crystal & case & theory & mean Bader charge of Nb [e] & mean Bader charge of Hf [e] & mean Bader charge of Zr [e] & mean Bader charge of Mg [e] & mean Bader charge of O [e] \\
\hline
P21/c Hf$_{0.5}$Zr$_{0.5}$O$_2$ with 6.25% of the cations replaced by Mg and 12.5% by Nb & fully relaxed, single Hf$_{13}$Zr$_{13}$Nb$_4$Mg$_2$O$_{64}$ SQS & r2SCAN+rVV10 & 2.86 & 2.72 & 2.68 & 1.78 & -1.33 \\